First-principles data

We ran LDA on tetragonal ScCo2NiC (space group P4/mmm, No. 123) and found that its N(E) within ~0.4 eV of EF is 0.677 states/eV per atom.